GdCoSi [No. 129] by DFT (PBEsol) -> density of states within about 0.2 eV of the Fermi level 0.758 states/eV per atom, spin polarisation near the Fermi level 35.40 %, largest spin moment on one atom 7.012 μB
GeSn3O8 [No. 47] by DFT (PBEsol) -> volume 11.5 Å³ per atom
HfTiN2O [No. 107], ε_biax = +0.8% in the (110) plane by r2SCAN meta-GGA -> lowest optical phonon at the zone centre (negative if imaginary) 175.2 cm⁻¹, mean electronic relative permittivity 6.308, long-wavelength refractive index (mean over directions) 2.512
Hf3Zr3Rh4Cu2 [I4/mmm] by LDA (VWN) -> density of states within about 0.4 eV of the Fermi level 0.826 states/eV per atom
TiFe4Pd [F-43m] by MACE-MPA-0 (machine-learned potential) -> lowest optical phonon at the zone centre (negative if imaginary) 132.5 cm⁻¹
HgRh2O4 [No. 227] by optB88-vdW -> computed smallest direct gap 0.675 eV
Cd4HgS4Se [No. 160] by PET-MAD-S 1.6 (machine-learned potential) (remark: without LO-TO splitting) -> highest zone-center phonon frequency 294 cm⁻¹
FePt2Zn [P4/mmm] by HISS -> volume 14.4 Å³ per atom
zinc-blende cadmium(II) selenide, ε_biax = -3% in the (111) plane by r2SCAN meta-GGA -> computed band gap 0.96 eV [experiment: unstrained CdSe (sphalerite, F-43m): band gap 1.7 eV (300 K, direct)]
K2Be2PAs [P-6m2] by rSCAN -> formation energy -0.54 eV per atom
Mg3HgO4 [No. 187] by SevenNet-l3i5 (machine-learned potential) -> formation energy -1.89 eV per atom
Ag2UO4 [I4/mmm] by r2SCAN meta-GGA -> formation energy -1.88 eV per atom
2H-molybdenum(IV) telluride, -0.5% uniaxial strain parallel to [1-100] by rVV10 -> energy relative to the unstrained cell 0.213 meV/atom, uniaxial stress, positive in tension -0.517 GPa
TaMoN2 [No. 51] by LDA (VWN) -> density of states within about 0.2 eV of the Fermi level 0.440 states/eV per atom
monoclinic gallia, -2.4% uniaxial strain parallel to [100] by r2SCAN meta-GGA -> longest distance from Ga to its first shell of neighbours 2.082 Å, mean transverse strain 0.719 %
Na2ZnSiTe4 [I-4] by DFT (PBEsol) -> volume 31.8 Å³ per atom